Computed values

We ran DFT (r2SCAN) on the (103) surface of Zn2Sn3Ta2O13 [P-1] and found that its surface energy is 1.16 J/m2. We ran r²SCAN+rVV10 on orthorhombic LiMg2InTe4 [No. 31] (spin-unpolarized) and found that its energy of formation is -0.88 eV/atom. When orthorhombic GeB2O4 [No. 40] is calculated with hybrid DFT (HSE06), the theoretical band gap is 5.53 eV. We ran DFT (r2SCAN) on the (01-18) surface plane of rhombohedral RhPdAl2 [No. 166] and found that its work function is 4.89 eV. We ran DFT (r2SCAN) on cubic Pt7Zn [No. 225] (elements: metals) and found that its energy of the cheapest swap of two unlike atoms is 0.43 eV. We ran RPBE on the (10-1) surface plane of monoclinic Nb5As2Se2 [No. 12] and found that its adsorption energy of C by RPBE is 2.95 eV, its adsorption energy of O by RPBE is -0.81 eV and its adsorption energy of C less that of O by RPBE is 3.75 eV. We ran r²SCAN+rVV10 on orthorhombic Ra2Ta2O7 [No. 63] and found that its net moment is 0.00 μB/atom. We ran DFT (r2SCAN) on HfTa16B4C15 [P-3m1] and found that its bulk modulus is 330 GPa.